Within PBE0-D3(BJ), gaseous [La(SMe)3]2 is found to have a dipole moment of 0.01 D, an energy of the highest occupied molecular orbital of -6.47 eV, a calculated ΔE_HOMO-LUMO of 4.77 eV, a zero-point correction of 612.9 kJ mol⁻¹, a standard entropy S° at 298 K of 766 J/(mol K) and a harmonic wavenumber of the strongest infrared band of 306 cm^-1.

Within r2SCAN+rVV10, a surface Ru atom (bonded to 9 Ru, and to N of the adsorbate; 0.1 Å above the adsorbate-free surface's top heavy atom; one of 3 alike) beside intact adsorbed SiH(NMe2)3 on clean Ru(0001) surface (areal coverage of 0.99 per square nanometer) (remark: at best metastable, as a reacted form is lower) is found to have a Ru-Ru bond length (min) of 2.63 angstrom, a Ru-Ru bond length (max) of 2.79 angstrom and a Ru(surface)-N(adsorbate) bond distance of 2.23 angstrom.

Within r2SCAN+rVV10, Ni-doped tetragonal (P42/nmc) HfO2 with Ni on 3.12% of cation sites and compensating vacancies on 1.56% of O sites (σ = 0, single SQS configuration, Hf31NiO63) (remark: not checked against measurements; the tetragonal cell is distorted, and is tetragonal only on average; the atoms moved further after the cell was relaxed, which leaves some stress) is found to have a calculated band-gap energy (counting any defect levels) of 3.07 eV.

Within optB88-vdW//rev-vdW-DF2, CHCCHC on the (111) surface of iridium precovered with 5.8 oxygen atoms per nm² (cell cross-section 1.03 nm^2) (remark: the same calculation in rev-vdW-DF2 missed its lab check on clean surfaces) is found to have a formation energy (reference species: CH4(g), H2(g)) of 5.53 eV and a ΔE_ads relative to the clean surface (positive = weaker adsorption) of 1.06 eV.

Within RPBE on rescaled r2SCAN geometries, a freestanding 0.57 nm thick membrane with (110) surface orientation, made of Al2Cu (space group No. 140) (5 atomic planes, both surfaces truncated at the Al plane 1.35 Å above the next Al plane) is found to have a density of states at the Fermi level of 0.603 states/(eV atom).

Within ωB97M-V/SMD//B3LYP-D4, the aqueous cleavage of the Ge-Sn bond of GeF3-SnH3 (a cluster model of GeSn) by HF2⁻ (3 further explicit waters, etchant at 1 mol/L, associative path) (remark: this method missed its lab check; the change with temperature is unreliable; B3LYP-D4 and ωB97M-V disagree, so the saddle may be misplaced) is found to have an activation free energy at 80 °C (largest rise from the reactants or any earlier minimum) of 126.4 kJ mol⁻¹ and a lg(k/s⁻¹) per bond from Eyring theory at 80 °C and c(etchant) = 1 mol/L of -5.8.

Tetrakis(dimethylamido)hafnium adsorbed on a full inhibitor layer of trimethoxy(propyl)silane (bound by Si(nPr)(OMe)3 + H* → SiC5H13O2* + CH4O; 2.0 per nm²), less one molecule per cell, on amorphous TiO2 with 4.1 OH/nm² (A = 1.46 nm², P = 10 Pa) was studied in transition-state theory on HSE06-D3(BJ)//r2SCAN+rVV10 (remark: not checked against measurements; one patch of a glass that a learned potential made; with estimated vibrations), where its common logarithm of the fraction of sites occupied by the intact molecule at equilibrium at 250 °C, disregarding reactions equals -5.6.

Within r²SCAN, an O atom (bonded to 3 In at 2.08 to 2.18 Å) in a-In2O3 (quenched structure 2, no defects) (remark: such values missed their lab check; a learned potential made the glass) is found to have a ¹⁷O NMR quadrupolar coupling parameter C_Q of 2.96 MHz and a quadrupole asymmetry parameter η of 0.28.

Within DD-RSH-CAM, the Pt_Ga defect in zinc blende GaAs (remark: unreliable, as a larger cell changes the relaxation energy greatly) is found to have a mean phonon energy ħω for electron capture at q = 0 of 20 meV.

A free-standing 1.05 nm thick (110) film of RuAl (space group Pm-3m) (5 atomic layers, with 7.9 Cl atoms/nm² adsorbed in an ordered layer on the top face) was studied in PBEsol on rescaled r2SCAN geometries (remark: not checked against measurements; the adsorbed atoms are so close that they probably repel and overlap), where its E_ads per Cl atom (vs. ½ Cl2, negative = exothermic, ZPE excluded) equals -1.95 eV.

Within rev-vdW-DF2, adsorbed WCl6 on tetragonal WSi2(112) (Si termination, 18.5 W/nm² preadsorbed) (cell cross-section 1.24 nm^2) (remark: this method missed its lab check on clean surfaces; an adsorbed state may be short-lived; it may split as it lands; the layer is metastable) is found to have an Ead (negative = bound) of -5.53 eV.

Within transition-state theory on optB88-vdW//r2SCAN+rVV10 (no better than guessing on published processes), the initial uptake of MoCl5 after the inhibitor aniline (100 Pa; a full layer wherever it stays) on adsorbate-free Mo(110) against non-crystalline Si3N4 with 4.3 NH2 and 4.3 NH per square nanometre (precursor partial pressure 10 Pa) (remark: r2SCAN+rVV10 missed its lab check on sticking probabilities; first steps on ideal surfaces, not a film's selectivity; one patch of a glass that a learned potential made; the limits are for a further step that takes 1 s or no time; the slab has a lower form; this approach missed its lab check on selectivity; uptake on Si3N4 may be too high) is found to have a lower limit of the common logarithm of the Mo(110)-to-Si3N4 uptake-rate ratio at 400 °C of -1.4 and an upper limit of the log10 uptake-rate ratio Mo(110)/Si3N4 at 400 °C of 0.0.